{"compound": "Fe-Co-Pt compound Fe5CoPt2", "space_group": "#139", "system": "neutral Fe antisite on the Pt site, supercell size: 32 atoms", "method": "DFT (r2SCAN)", "N(E) within ~0.4 eV of E_F [states/eV per atom]": 0.805, "near-E_F spin polarization [%]": -67.92, "total spin moment per cell [μB]": 70.38, "largest local spin magnetic moment μ_spin [μB]": 2.986}
{"compound": "Zr3AlC2 MAX phase", "method": "HSE12s", "N(E) within ~0.4 eV of E_F [states/eV per atom]": 0.227}
{"compound": "Sc2BiSbS4", "space_group": "#5", "method": "hybrid DFT (HSE06)", "N(E) within ~0.4 eV of E_F [states/eV per atom]": 0.130}
{"compound": "MgHf4N5", "space_group": "I4/m", "system": "neutral H interstitial, 30-atom cell", "method": "AM05", "N(E) within ~0.4 eV of E_F [states/eV per atom]": 0.199}
{"compound": "rock-salt ZrN", "system": "H-on-N substitution, 1 of 16 replaced", "method": "DFT (LDA)", "N(E) within ~0.4 eV of E_F [states/eV per atom]": 0.320}
{"compound": "Mo-Cr-Ir compound Mo2CrIr5", "space_group": "#38", "system": "neutral Mo vacancy (next to 2 Cr, 8 Ir and 2 Mo), supercell size: 32 atoms", "method": "DFT-PBEsol", "N(E) within ~0.4 eV of E_F [states/eV per atom]": 0.762}
{"compound": "δ-Sb2Te", "system": "Se-on-Te substitution (6-fold site), 1 of 12 replaced", "method": "DFT (LDA)", "remark": "doubtful", "N(E) within ~0.4 eV of E_F [states/eV per atom]": 0.151}
{"compound": "TaNb4W5", "space_group": "P4/mmm", "system": "neutral Nb-on-W antisite (site 2 of 3), 40-atom cell", "method": "BEEF-vdW", "N(E) within ~0.4 eV of E_F [states/eV per atom]": 0.782}
{"compound": "trigonal Ti2C", "space_group": "#166", "system": "F-on-C substitution, 1 of 12 replaced", "method": "DFT-PBEsol", "remark": "doubtful: it relaxed to a cell whose proportions differ from the given one's by over 8%", "N(E) within ~0.4 eV of E_F [states/eV per atom]": 0.688}
{"compound": "Mg-La-Pt compound MgLaPt", "space_group": "#157", "system": "neutral Mg vacancy, supercell size: 27 atoms", "method": "DFT-PBEsol", "N(E) within ~0.4 eV of E_F [states/eV per atom]": 0.712}
{"compound": "strontium platinum nickel antimonide (Sr2PtNi3Sb4)", "space_group": "#115", "method": "DFT-PBEsol", "N(E) within ~0.4 eV of E_F [states/eV per atom]": 0.556}
{"compound": "Sc3RhGaAl2Ge2", "space_group": "#38", "method": "N12", "N(E) within ~0.4 eV of E_F [states/eV per atom]": 0.363}
{"compound": "Cu3Sn", "space_group": "P63/mmc", "system": "Al substituting for Cu, 1 in 18", "method": "SOGGA", "N(E) within ~0.4 eV of E_F [states/eV per atom]": 0.246}
{"compound": "lanthanum platinum germanide (La2Pt2Ge3)", "space_group": "#11", "method": "optB86b-vdW", "N(E) within ~0.4 eV of E_F [states/eV per atom]": 0.429}
{"compound": "Hf-Zr-Ag compound HfZrAg", "space_group": "#129", "system": "Pb-on-Ag substitution, 1 of 8 replaced", "method": "hybrid DFT (HSE06)", "N(E) within ~0.4 eV of E_F [states/eV per atom]": 0.709}
{"compound": "potassium copper fluoride (KCuF3)", "space_group": "#221", "method": "DFT (LDA)", "N(E) within ~0.4 eV of E_F [states/eV per atom]": 0.324}